Computed values

* amorphous MoO₃ slab with a surface OH density of 4.1 per nm², modeling the native oxide on molybdenum, tetrakis(dimethylamido)hafnium adsorbed on a full inhibitor layer of butanethiol (bound by BuSH + OH* → C4H9S* + H2O; 4.1 per nm²), 1.46 nm² surface unit cell: rev-vdW-DF2//r²SCAN+rVV10 (remark: not checked against measurements; one patch of a glass that a learned potential made) ΔE_ads for the molecularly adsorbed state (negative = stable) -0.83 eV
* methyl-functionalized amorphous SiO₂ (model of SiOCH) with 2.8 Si-CH₃/nm² and 1.4 OH/nm², H2 adsorbed on a full inhibitor layer of (dimethylamino)dimethyl(octyl)silane (bound by SiMe2(nOct)(NMe2) + H* → SiC10H23* + C2H7N; 0.7 per nm²), 1.45 nm² surface unit cell: r²SCAN+rVV10 (remark: this method missed its lab check on layers' densities and losses; one patch of a glass that a learned potential made; the slab may have a lower form) ΔE_ads for the molecularly adsorbed state (negative = stable) -0.08 eV
* wurtzite CoO(0001) with 5.7 bridging OH per nm² (a model of cobalt's native oxide), carrying the product of Ru(dmbd)(CO)3 → Ru(dmbd)(CO)2* + CO, H2 adsorbed, 1.40 nm² surface unit cell: r²SCAN+rVV10 (remark: not checked against measurements) ΔE_ads for the molecularly adsorbed state (negative = stable) -0.12 eV
* pristine (100) surface of TiN, MoO2Cl2 adsorbed on a full inhibitor layer of butylsilane (bound by SiH3(nBu) → SiC4H11* + ½ H2; 5.6 per nm²), 1.78 nm² surface unit cell: rev-vdW-DF2//r²SCAN+rVV10 (remark: not checked against measurements; it binds more strongly between the inhibitors) ΔE_ads for the molecularly adsorbed state (negative = stable) -0.26 eV
* amorphous HfO₂ with 6.7 OH per 100 Å² of surface, trichloro(cyclopentadienyl)hafnium adsorbed on a full inhibitor layer of butanethiol (bound by BuSH + OH* → C4H9S* + H2O; 3.3 per nm²), less one molecule per cell,, 1.19 nm² surface unit cell: ωB97M-V//r²SCAN+rVV10 (remark: not checked against measurements; one patch of a glass that a learned potential made) ΔE_ads for the molecularly adsorbed state (negative = stable) -1.65 eV
* clean W(110), SiH2I2 adsorbed on a full inhibitor layer of butanethiol (bound by BuSH → C4H9S* + ½ H2; 6.1 per nm²), less one molecule per cell,, 1.48 nm² surface unit cell: r²SCAN+rVV10 (remark: not checked against measurements; the reference layer relaxed to a lower form) ΔE_ads for the molecularly adsorbed state (negative = stable) -0.41 eV
* Si₀.₅Ge₀.₅(100) with OH on each dimer's Si and H on its Ge, on alternate sides of the row, MoCl5 adsorbed on a full inhibitor layer of (dimethylamino)trimethylsilane (bound by SiMe3(NMe2) + H* → SiC3H9* + C2H7N; 3.3 per nm²), 1.22 nm² surface unit cell: HSE06-D3(BJ)//r²SCAN+rVV10 (remark: not checked against measurements; its electronic state is in doubt; one random arrangement of the alloy) ΔE_ads for the molecularly adsorbed state (negative = stable) -0.69 eV
* clean Ru(0001), RuO4 adsorbed on a full inhibitor layer of butyltrihydroxysilane (bound by Si(nBu)(OH)3 → SiC4H11O3* + ½ H2; 5.1 per nm²), less one molecule per cell,, 1.57 nm² surface unit cell: r²SCAN+rVV10 (remark: not checked against measurements; the adsorbed precursor is ionized, so this holds only at about one per cell; the reference layer relaxed to a lower form) ΔE_ads for the molecularly adsorbed state (negative = stable) -1.28 eV
* clean Pt(111), H2O adsorbed on a full inhibitor layer of acetylacetone (enol) (bound by Hacac → C5H7O2* + ½ H2; 2.4 per nm²), 1.67 nm² surface unit cell: optB88-vdW//r²SCAN+rVV10 (remark: r2SCAN+rVV10 missed its lab check on layers' densities and losses) ΔE_ads for the molecularly adsorbed state (negative = stable) -0.39 eV
* fully OH-covered 4H-SiC(0001) with one OH on each top Si site, bis(cyclopentadienyl)ruthenium adsorbed, 0.98 nm² surface unit cell: rev-vdW-DF2//r²SCAN+rVV10 (remark: not checked against measurements; on the hexagonally stacked one of this polytype's two terraces) ΔE_ads for the molecularly adsorbed state (negative = stable) -0.46 eV
* bare Mo(110), triisobutylaluminium adsorbed on a full inhibitor layer of aniline (bound by aniline → C6H6N* + ½ H2; 2.6 per nm²), less one molecule per cell,, 1.54 nm² cell: optB88-vdW//r²SCAN+rVV10 (remark: not checked against measurements) ΔE_ads for the molecularly adsorbed state (negative = stable) -1.86 eV
* clean Co(0001), dicobalt hexacarbonyl tert-butylacetylene adsorbed, 1.47 nm² surface unit cell: optB88-vdW//r²SCAN+rVV10 (remark: not checked against measurements) ΔE_ads for the molecularly adsorbed state (negative = stable) -4.00 eV
* bare Cu(111), tricarbonyl(1,3-cyclohexadiene)ruthenium adsorbed on a full inhibitor layer of 3-hexyne (bound by hexyne → C6H9* + ½ H2; 2.7 per nm²), 1.48 nm² cell: rev-vdW-DF2//r²SCAN+rVV10 (remark: not checked against measurements) ΔE_ads for the molecularly adsorbed state (negative = stable) -0.40 eV
* amorphous Si₃N₄ surface with 4.3 F atoms and 4.3 NH groups per nm², tricarbonyl(2,3-dimethylbutadiene)ruthenium adsorbed, 1.16 nm² surface unit cell: rev-vdW-DF2//r²SCAN+rVV10 (remark: not checked against measurements; one patch of a glass that a learned potential made; the slab has a lower form) ΔE_ads for the molecularly adsorbed state (negative = stable) -0.69 eV
* O-Ru(C₅H₅)(CO)₂*-bearing amorphous Ta₂O₅ (4.7 OH per nm²) from O-H* + Ru(C5H5)(C2H5)(CO)2 → O-Ru(C₅H₅)(CO)₂* + C₂H₆, H2 adsorbed, 1.27 nm² surface unit cell: HSE06-D3(BJ)//r²SCAN+rVV10 (remark: not checked against measurements; one patch of a glass that a learned potential made; the slab has a lower form) ΔE_ads for the molecularly adsorbed state (negative = stable) -0.10 eV
* Si(100)-(2×1), with one H on each dimer atom, carrying the product of Mo(PhEt)2 → Mo(PhEt)* + PhEt (with further changes of bonds), H2 adsorbed, 1.18 nm² surface unit cell: optB88-vdW//r²SCAN+rVV10 (remark: not checked against measurements; the precursor's own reaction is doubtful) ΔE_ads for the molecularly adsorbed state (negative = stable) -0.09 eV